Within r2SCAN shifted to the HSE06 gap, Sr2ZrGeS5 [Cmc21] is found to have a calculated onset–gap separation (E_onset − E_gap) of 0.47 eV, a threshold energy for direct absorption of 10 per micrometer of 2.02 eV, an absorption coefficient at 589 nm from direct transitions of 14 per μm and a limiting efficiency of a 0.5-micrometre-thick solar cell based on the direct absorption spectrum of 16.7 %. Within DFT-r2SCAN, Ba3Pd4Cu4 [I-43m] is found to have a mean net atomic charge of Ba from Bader analysis of 1.23 e, a mean net atomic charge of Pd from Bader analysis of -0.64 e and a mean net atomic charge of Cu from Bader analysis of -0.28 e. Within DFT-r2SCAN, SrMgInAl2 [Imm2] is found to have an average Bader volume of Sr of 20.9 Å3, an average Bader volume of Mg of 8.0 Å3, an average Bader volume of In of 40.2 Å3 and an average Bader volume of Al of 27.6 Å3. Within DFT-r2SCAN, LaPdAsO [P4/nmm] is found to have an optical reflectivity R at 450 nm of 35 %, an optical reflectivity R at 550 nm of 33 %, an optical reflectivity R at 633 nm of 20 % and an optical reflectivity R at 650 nm of 17 %.